Q: What does one-shot HSE06 on r2SCAN+rVV10 orbitals and geometries give for an isolated slab with 8 metal-atom layers built from bulk ferroelectric Pca21 Hf₀.₅Zr₀.₅O₂ in the (101) orientation (polar along c, Hf and Zr ordered in alternate layers, after adsorption of 1 HCl on each face of the 37 Å² cell) (remark: this method missed its lab check; it may have no barrier to the lower form; sensitive to the arrangement of H; only metastable; the k-mesh can miss a band edge)?
A: The ionisation energy (from the bulk band edge, polarization's positive face) is 7.88 eV and the ionisation energy (from the bulk band edge, polarization's negative face) is 9.81 eV.

Task: estimate the one-shot HSE06 on r2SCAN+rVV10 orbitals and geometries result for an unsupported 8-cation-layer ZrO₂ (100) slab cleaved from the tetragonal P42/nmc phase (indexing cell: 3.6 × 3.6 × 5.2 Å, adsorbate: O (as peroxide), coverage per face: 3 O per 37 Å² cell) (remark: not checked against measurements; it may have no barrier to the lower form; only metastable; the k-mesh can miss a band edge).
Answer: ionisation energy (face with the higher vacuum level) 8.42 eV, ionisation energy (face with the lower vacuum level) 8.02 eV, electron affinity (face with the higher vacuum level) 3.98 eV, electron affinity (face with the lower vacuum level) 3.58 eV and calculated band gap (counting any surface states) 4.44 eV